Formula; Space group; System; Theory; Volume [Å³ per atom]
In2GaAlO6; P-6m2; -; PBE+D3; 12
orthorhombic InGaAs2 (indium gallium arsenide); #38; -; r2SCAN+rVV10; 25
orthorhombic SnCdO2 (tin cadmium oxide); #36; -; rev-vdW-DF2; 15
Pb2ZrSnO6; Pmm2; -0.75% uniaxial strain along [100]; DFT-r2SCAN; 14
monoclinic SnSi2O6; #5; uniaxially strained by -0.5% along [100]; DFT-PBE; 15
monoclinic FeZnAsCl; #8; biaxially strained by -2.4% in the (001) plane; PBE+D3(BJ); 22
tetragonal Fe3Co4Pt intermetallic; #139; -; DFT (LDA); 11
PtNi2GeSi2; Pmm2; -; PET-OMat-S (machine-learned potential); 13